First-principles data

formula & system & functional & remark & result \\
\hline
anatase (TiO$_2$) & substitutional iridium on the titanium site & HSE06 hybrid DFT & spin-orbit coupling matters here, and is left out; less sure for a partly filled d or f shell; the host's gap is unsure & (+1/0) thermodynamic transition level above the valence band edge 2.14 eV; (+1/0) thermodynamic transition level below the conduction band edge 1.54 eV; (0/−1) thermodynamic transition level above the valence band edge 2.78 eV; (0/−1) thermodynamic transition level below the conduction band edge 0.90 eV \\
S vacancy in freestanding monolayer GaS & - & HSE06 hybrid DFT & such values missed their lab check & (0/−1) thermodynamic transition level above the valence band edge 2.63 eV; (0/−1) thermodynamic transition level below the conduction band edge 0.61 eV; defect level ε(0/-1) with respect to the vacuum level -4.15 eV; (−1/−2) thermodynamic transition level above the valence band edge 3.36 eV; (−1/−2) thermodynamic transition level below the conduction band edge -0.12 eV; defect level ε(-1/-2) with respect to the vacuum level -3.42 eV \\